DFT results

r2SCAN+rVV10 run on K3Ca2NpSe6 [C2/m] finished: volume = 29.1 Å³/atom
r2SCAN+rVV10 run on Pb2Bi2Te4S [P-3m1] finished: field gradient Vzz (Pb) = -0.60 ×10²¹ V/m², field gradient's asymmetry (Pb) = 0.00, field gradient Vzz (Bi) = 2.48 ×10²¹ V/m², field gradient's asymmetry (Bi) = 0.00, quadrupole coupling size (Bi) = 25.3 MHz, highest NQR line (Bi) = 4.21 MHz
r2SCAN+rVV10 run on PtC10N2H8Cl4 [P-1] finished: gap slope with pressure = -27.8 meV/GPa, theoretical gap slope with log volume = 0.38 eV, theoretical least direct gap slope with log volume = 0.02 eV, hydrostatic bulk modulus = 13.6 GPa
r2SCAN meta-GGA run on Sc3Co2In4 [P-6] finished: shear modulus = 51.3 GPa, Young's modulus = 128 GPa, Poisson ratio = 0.24, density = 6.86 g/cm³, hydrostatic bulk modulus = 82.7 GPa, universal anisotropy index = 0.35
r2SCAN+rVV10 run on NiMn2Te6 [P-31m] finished: site moments (Ni) = 0.28 μB, site moments (Mn) = 3.63 μB, site moments (Te) = -0.12 μB
r2SCAN meta-GGA run on FeIr [C2/m] (remark: metallic, and in good metals electrons carry most of the heat) finished: bulk over shear modulus = 2.24, longitudinal sound speed = 4.99 km/s, transverse sound speed = 2.64 km/s, mean sound speed = 2.95 km/s, Debye temperature = 371 K, minimum lattice thermal conductivity = 1.0 W/(m K)
r2SCAN meta-GGA run on Sc2Zr [C2/m] finished: nearest neighbours (Zr–Zr) = 3.10 Å, nearest neighbours (Sc–Sc) = 3.14 Å, nearest neighbours (Sc–Zr) = 3.17 Å
r2SCAN+rVV10 shifted to the HSE06 gap run on KLiSbCl6 [P-31c] finished: refractive index at long wavelengths = 1.82, electronic permittivity = 3.32, refractive index at 589 nm = 1.89, birefringence at long wavelengths = 0.029, birefringence at 589 nm = 0.046, onset of direct absorption at 1 per μm = 2.87 eV